- PdAg3 in I4/mmm, tetragonal: PET-OMat-S (machine-learned potential) (remark: without LO-TO splitting) maximum zone-center phonon frequency (no LO-TO splitting) 173 cm-1